Q: What does MACE-MPA-0 (machine-learned potential) give for orthorhombic zirconium germanate (space group Pmc21)?
A: The enthalpy of formation is -2.51 eV atom⁻¹.

Q: What does SevenNet-l3i5 (machine-learned potential) give for cubic MgIr2Sn (space group Fm-3m)?
A: The enthalpy of formation is -0.32 eV atom⁻¹.

Q: What does DFT-LDA give for orthorhombic cesium oxide (space group Pnnm) (remark: doubtful: it includes the strain energy of another functional's geometry)?
A: The enthalpy of formation is -1.22 eV atom⁻¹.
When Cs2O (hexagonal, R-3m) is measured, the formation enthalpy is -346 kJ/mol (298 K).

Q: What does rVV10 give for 2H-SiGe (remark: doubtful: it includes the strain energy of another functional's geometry)?
A: The enthalpy of formation is 0.06 eV atom⁻¹.

Task: estimate the DFT (PBE) result for trigonal copper aluminum oxide (space group P3m1).
Answer: enthalpy of formation -1.60 eV atom⁻¹

Q: What does DFT (PBE) give for tetragonal titanium orthosilicate (space group P-421m)?
A: The enthalpy of formation is -2.76 eV atom⁻¹.

Task: estimate the DFT (r2SCAN) result for orthorhombic SrAl2SnO6 (space group Imm2) (remark: doubtful: it includes the strain energy of another functional's geometry).
Answer: enthalpy of formation -2.79 eV atom⁻¹

Q: What does PET-OMat-S (machine-learned potential) give for rhombohedral CaLuB6C6 (space group R3m) (remark: doubtful: it relaxed to a cell whose proportions differ from the given one's by over 8%)?
A: The enthalpy of formation is -0.07 eV atom⁻¹.

Task: estimate the PET-OMat-S (machine-learned potential) result for trigonal Pd2Ni2SeSTe2 (space group P3m1).
Answer: enthalpy of formation -0.23 eV atom⁻¹

Task: estimate the PET-OMat-S (machine-learned potential) result for tetragonal V4NbC5 (space group I4/mmm).
Answer: enthalpy of formation -0.43 eV atom⁻¹

Task: estimate the rev-vdW-DF2 result for trigonal Ga3B3N5P (space group P3m1).
Answer: enthalpy of formation 0.09 eV atom⁻¹

Q: What does DFT (PBE) give for Sr3ZnNb2O9 (space group P-3m1)?
A: The enthalpy of formation is -2.71 eV atom⁻¹.

Q: What does SCAN give for TiW2NbSi4 (space group Pmm2) (remark: doubtful: it includes the strain energy of another functional's geometry)?
A: The enthalpy of formation is -0.18 eV atom⁻¹.

Q: What does rev-vdW-DF2 give for SrSn3O4 (space group Cm)?
A: The enthalpy of formation is -1.69 eV atom⁻¹.

Task: estimate the DFT (PBEsol) result for rhombohedral AgNa7O4 (space group R-3m).
Answer: enthalpy of formation -0.91 eV atom⁻¹

Task: estimate the LAK result for hexagonal CoCu (space group P63/mmc) (remark: doubtful: it includes the strain energy of another functional's geometry).
Answer: enthalpy of formation 0.09 eV atom⁻¹

Task: estimate the r²SCAN+D3(BJ) result for orthorhombic AuAl (space group Cmmm).
Answer: enthalpy of formation -0.27 eV atom⁻¹
Experimentally, AuAl (phase not stated) has a formation enthalpy of -77.4 kJ/mol, or -0.401 eV/atom (assumed ordered).

Task: estimate the DFT-LDA result for cubic Ta2MoHg (space group Fm-3m).
Answer: enthalpy of formation 0.27 eV atom⁻¹

Task: estimate the DFT (PBE) result for hexagonal ZrWB4 (space group P-6m2).
Answer: enthalpy of formation -0.49 eV atom⁻¹

Task: estimate the DFT (r2SCAN) result for hexagonal HfMoCN (space group P-6).
Answer: enthalpy of formation -0.78 eV atom⁻¹

Q: What does DFT (PBEsol) give for rhombohedral Au3AsSe3 (space group R3c)?
A: The enthalpy of formation is 0.00 eV atom⁻¹.

Q: What does DFT (PBEsol) give for hexagonal WMoO6 (space group P6/mmm)?
A: The enthalpy of formation is -2.07 eV atom⁻¹.

Q: What does DFT (PBEsol) give for TaNbO5 (space group Cm) (remark: doubtful: it includes the strain energy of another functional's geometry)?
A: The enthalpy of formation is -2.67 eV atom⁻¹.

Q: What does DFT (PBEsol) give for orthorhombic ScYAlN3 (space group Imm2)?
A: The enthalpy of formation is -1.58 eV atom⁻¹.